1. FeC2N2S2 (C2/m, No. 12), 2D slab, 1L nanosheet: GGA-PBEsol magnetic moment 0.57 μ_B/atom
2. TiCrI6 (R3, No. 146), 2D slab, 3-layer: LDA+U magnetic moment 0.50 μ_B/atom
3. quaternary Heusler VFeCoAl (F-43m, No. 216): r²SCAN magnetic moment 0.25 μ_B/atom
4. NaCrSe2 (R-3m), (11-20) surface, 7.4 Å film: GGA-PBE magnetic moment 0.75 μ_B/atom